First-principles data

Crystal & Case & Method & Remark & Minimum Ru-Si distance from the solute [Å] & Minimum Ru-C distance from the solute [Å] & Minimum Ru-Ni distance from the solute [Å] & Minimum Ru-Al distance from the solute [Å] & Ru solute charge from Bader analysis [e] & Hirshfeld spin moment of the Ru solute [μB] \\
\hline
Ru substituting for Al at the coincidence interface of NiAl(110) with Si-terminated 3C-SiC(111) & most favorable segregation site, 1 solute per 1.16 nm², supercell with 10:14 surface cells, rotation angle 10.9°, in-plane strains in SiC of 1.4% and -0.6% & DFT (r2SCAN) & an idealized interface, with no sites tried inside the SiC & 2.37 & 2.41 & 2.48 & 2.63 & -0.69 & 0.00 \\